First-principles data

reaction IrCp(CO)2* → IrCp(CO)* + CO* on Ir(111) precovered with 5.6 NH per nm², 1.61 nm² cell
functional: harmonic transition-state theory on rev-vdW-DF2
remark: this method missed its lab check on clean surfaces' barriers; the layer has a lower arrangement that the search missed; counts from the reactant's rearranged layer; the top may be too high, as its layer is in a higher form than the reactant's; the search may have missed a lower arrangement of the layer; may be too fast, as any rise to the separated fragments isn't counted
log10 of the reactive sticking probability at 300 °C, assuming no blocking by the layer: 0.0

step H₂O* → OH* + H* on hfac-precovered Ru(0001) (1.3 hfac/nm²), 1.59 nm² cell, hfac: hexafluoroacetylacetonate
functional: harmonic transition-state theory on RPBE//rev-vdW-DF2
remark: the barrier may be too high, as the path starts above the reactants' lowest state; any barrier to entering the layer is left out
log10 of the reactive sticking probability at 300 °C, assuming no blocking by the layer: -8.6

reaction Rh(C2H4)2(Cp)* → Rh(C2H4)2* + (Cp)* on Rh(111) precovered with 1.9 (Cp) per nm², 1.57 nm² cell
functional: harmonic transition-state theory on optB88-vdW//rev-vdW-DF2
remark: the same calculation in rev-vdW-DF2 missed its lab check on clean surfaces' barriers; any barrier to entering the layer is left out; only an estimate, as no saddle converged; may be too fast, as any rise to the separated fragments isn't counted
log10 of the reactive sticking probability at 300 °C, assuming no blocking by the layer: -2.0

decomposition of surface-bound MoO₂I₂ to surface-bound MoO₂I and I on Mo(321) with 16.2 coadsorbed B atoms per nm², 1.11 nm² cell
functional: harmonic transition-state theory on rev-vdW-DF2
remark: this method missed its lab check on clean surfaces' barriers; the search may have missed a lower arrangement of the layer; no saddle was found on the path; may be too fast, as any rise to the separated fragments isn't counted
log10 of the reaction probability per incident gas molecule at 300 °C: 0.0